Calculated properties

We ran HSE06 on an Al atom (bonded to 4 O at 1.76 to 1.83 Å; 2.7 Å from the defect's centre; 1.7 Å into the amorphous Al2O3 from the interface) at an O vacancy with added N (charge +4; spin moment 1 μB; 0.4 Å into the amorphous Al2O3 from the interface) in a stack of a-Al₂O₃/a-InGaZnO₄ stack (remark: one small model of the interface; includes a wider rearrangement of the stack; an unsure alignment; atoms move off their sites; the passivant doesn't stay bonded at the defect) and found that its intrinsic-atomic-orbital (IAO) charge of Al (ground state) is 1.39 e.

We ran r2SCAN-D4/SMD//B3LYP-D4 on bond-breaking attack by aqueous HF, with HCl present, on the Si–O bond of the low-k SiOCH model cluster Si(OSiH₃)(CH₃)₂–OSiH₃ (reactants plus 3 explicit H2O, preformed etchant complex conc. 1 M, associative mechanism) (remark: this method missed its lab check; in ωB97M-V/SMD it lies below a neighboring minimum, so is no barrier from that side) and found that its Gibbs energy of the second transition state relative to the separated reactants (Si-O breaks, 25 °C) is 75.5 kJ/mol.

When the W_Hf-Zr_Hf associate in m-HfO₂ (charge 0, spin 1, about C1 symmetry, nucleus: Zr with 7 O at 2.04 to 2.27 Å, part of the defect, 3.91 Å from the atom with the most spin) is calculated with r2SCAN on HSE06 geometries (remark: hardly checked against measurements for such a metal; the isotropic part is numerically unsure by about 3 MHz; the isotropic part lacks core polarization; in a test radical the isotropic part was over 25% off the all-electron value), the isotropic ⁹¹Zr hyperfine coupling a is 1.13 MHz.

When the gas-phase dissociative electron attachment e⁻ + nacnac → CH3NCCHC(CH3)NCH3⁻ + CH3 (parent molecule: the neutral radical of the N,N'-dimethyl-2,4-pentanediiminato ligand) is calculated with CCSD(T)//ωB97X-D3(BJ) (remark: not checked against measurements), the thermochemical threshold energy at 0 K is 1.60 eV.

We ran rev-vdW-DF2 on N2H4 adsorbed on Mo(110) precovered with 12.5 CO per nm² (1.12 nm² cell) and found that its net Bader charge on the adsorbate is 0.25 e, its work function change on adsorption is -0.24 eV and its highest harmonic wavenumber of the adsorbate is 3328 cm-1.

When a free-standing rutile (P42/mnm) TiO₂(110) slab with 6 cation layers (2×1 cell, bare, 2 La on Ti sites and 1 O vacancy per 38 Å² cell, dopants in the middle layers) is calculated with r2SCAN+rVV10 (remark: not checked against measurements; the k-mesh can miss a band edge), the ionisation energy (face with the higher vacuum level) is 7.89 eV, the ionisation energy (face with the lower vacuum level) is 7.36 eV, the electron affinity (face with the higher vacuum level) is 5.72 eV, the electron affinity (face with the lower vacuum level) is 5.19 eV and the theoretical band gap (counting any surface states) is 2.17 eV.

When N on O's site near the interface of amorphous Al2O3 on amorphous In3GaZn2O8 (2.4 Å into the amorphous In3GaZn2O8 from interface 1, at a site bonded to 2 Ga + 1 Zn) is calculated with HSE06 (remark: one site in one model; a metastable level; the glass itself may hold the carrier; includes a wider rearrangement of the stack; not converged with the cell's size; this method missed its lab check; includes rebonding), the vertical level above valence band of amorphous In3GaZn2O8 (charge +1 to +2) is 0.49 eV, the relaxation energy after the vertical transition (charge +1 to +2) is 1.61 eV and the mass-weighted displacement ΔQ between the charge states (+2/+1) is 27.9 amu^½ Å.

We ran r2SCAN+rVV10 on the reaction F* + H* → HF(g) (recombinative desorption) at the two atoms of one dimer (Ge-F and Sn-H) on Ge(001)-(2×1):H surface, apart from the reacting sites (periodic surface cell, 2.56 nm²) (remark: this method missed its lab check on barriers) and found that its activation barrier is 1.67 eV and its reverse barrier (from the adsorbed products) is 0.53 eV.

When one Hf atom filling a single Ru vacancy 4.2 Å beneath the Al/Ru-terminated (110) facet of RuAl is calculated with rev-vdW-DF2, the height of Hf above the clean surface's top atoms is -4.11 Å, the displacement of Hf from the lattice site is 0.11 Å, the distance from Hf to the nearest Al is 2.75 Å, the distance from Hf to the nearest Ru is 2.78 Å, the Bader charge of Hf is 1.12 e and the largest displacement of a host atom is 0.30 Å.

When an O vacancy holding two H (charge +2) in amorphous In-Ga-Zn-O (In:Ga:Zn = 1:1:4) is calculated with r2SCAN (remark: not checked against measurements; a learned potential made the glass; with the core hole its sign may differ; some sites aren't minima in HSE06), the scatter (1σ) of the initial-state O 1s binding-energy shift (among 6 sites, each averaged over the O other than a hydroxyl's within 4 Å of the defect, relative to the same atoms without it) is 0.05 eV.

We ran RPBE//r2SCAN+rVV10 on the reaction Zn(CF3COO)* + F* → Zn vacancy + ZnF(CF3COO)(g) at a top Zn atom (originally bonded to 5 F) on ZnF2(110) (1.65 nm² cell) (remark: not checked against measurements) and found that its desorption energy of the etch product is 1.82 eV.

We ran HSE06 (relaxed in HSE06) on hydrogen interstitial defect in amorphous In-Ga-Sn oxide of metal composition In:Ga:Sn = 4:1:1 (155-atom model no. 5, EF = E_CBM, chemical potential from ½H₂) (remark: a learned potential made the glass; not checked against measurements; includes a lasting rearrangement of the glass) and found that its formation energy at the most stable site (charge -1, as a hydroxyl beside two trapped electrons) is 0.62 eV.